formula, case, functional, remark, transition level (+/-) below Ec [eV]
substitutional F at the O site in low-density amorphous InGaZnO4 (ρ = 4.75 g/cm³), "former O site (originally 2 × Ga at 1.84/2.02 Å, 1 × In at 2.25 Å, 1 × Zn at 2.35 Å)", DD-PBE0, a learned potential made the glass; not checked against measurements; one site in one model; includes a lasting rearrangement of the glass, 0.10